At the DFT (r2SCAN) level, the 151Eu Mössbauer spectrum of orthorhombic perovskite EuRhO3 shows a δ(Eu) relative to EuF3 of -1.1 mm/s.

At the DFT (r2SCAN) level, Zr10Ga6C (P-31m) shows a real part of the dielectric function at 633 nm of 1.2 and an ε″(633 nm) of 18.

According to DFT (r2SCAN), ZrMnSb2 (C2/m) has a Drude plasma energy ħΩ_p of 2.28 eV, a root-mean-square Fermi velocity of 3.56 ×10⁵ m/s, a λ × ρ0 of 36.0 ×10⁻¹⁶ Ω m², a minimum plasma frequency of 1.49 eV, an ωp,max of 3.10 eV and a best-axis ρλ of 20.5 ×10⁻¹⁶ Ω m².

According to r2SCAN+rVV10, Y8SnSb3Te4 (R-3m) has a ΔHf of -1.48 eV per atom.

At the DFT (r2SCAN) level, Pt12Ga3Si (P4/mmm) shows a nearest-neighbour spacing d(Pt–Pt) of 2.72 Å, a Pt–Si nearest-neighbor distance of 2.72 Å and a Pt–Ga nearest-neighbor distance of 2.73 Å.

According to DFT (r2SCAN), Sc4W2Ge3C3 (C2/c) has an occupation n_3d per Sc atom of 1.9, an occupied Sc 3d band center relative to the Fermi level of -2.82 eV, an occupation n_5d per W atom of 4.8, an occupied W 5d band center relative to the Fermi level of -3.53 eV, an occupation n_4s per Ge atom of 1.5 and an occupied Ge 4s band center relative to the Fermi level of -8.86 eV.

According to DFT (r2SCAN), Zr10MoBi5 (I422) has a volume per atom of 23.1 Å³ per atom.

At the r2SCAN+U level, inverse spinel nickel aluminum oxide (Imma) shows a shear modulus of 119 GPa, a modulus of elasticity of 304 GPa, a Poisson ratio (ν) of 0.28, a mass density of 4.51 g/cm^3, a bulk modulus −V(∂P/∂V) of 226 GPa and a universal anisotropic index of 0.29. When NiAl2O4 (spinel, Fd-3m) is measured, the density is 4.45 g/cm³.

According to DFT (r2SCAN), Ni2IrZn6 (P-3m1) has a Drude plasma energy ħΩ_p of 5.20 eV, a root-mean-square Fermi velocity of 5.40 ×10⁵ m/s, a λ × ρ0 of 11.2 ×10⁻¹⁶ Ω m², a minimum plasma frequency of 4.33 eV, an ωp,max of 5.59 eV and a best-axis ρλ of 9.86 ×10⁻¹⁶ Ω m².

At the DFT (r2SCAN) level, HfMn4In (F-43m) shows a color coordinate L* of 80, an a* value of -1, a b* coordinate in CIELAB colour space of 5 and a C* of 5.

According to DFT (r2SCAN), Sc2PaMoO8 (Cmmm) has a mean Mo spin moment together with the spin it induces in its surroundings of 1 μB.

At the DFT (r2SCAN) level, Y8Ge5Se (I-4) shows an occupation n_4p per Se atom of 4.6 and an occupied Se 4p band center relative to the Fermi level of -4.96 eV.

At the DFT (r2SCAN) level, SrAg2Au3 (Cmcm) shows an avg. Bader charge (Sr) of 1.50 e, an avg. Bader charge (Ag) of 0.02 e and an avg. Bader charge (Au) of -0.51 e.

According to DFT (r2SCAN), MoCr2Pd9 (P4/mmm) has an avg. Bader charge (Mo) of 1.06 e, an avg. Bader charge (Cr) of 0.99 e and an avg. Bader charge (Pd) of -0.34 e.

According to r2SCAN shifted to the HSE06 gap, YRhF6 (R-3) has a long-wavelength refractive index of 1.57, a high-frequency dielectric constant of 2.46, a n(589 nm) of 1.58, a long-wavelength refractive-index anisotropy of 0.018, a birefringence Δn at 589 nm of 0.020 and an Abbe number (νd) of 56.

According to DFT (r2SCAN), Sc2CoSi2 (C2/m) has a stiffness matrix element C46 of -0.4 GPa.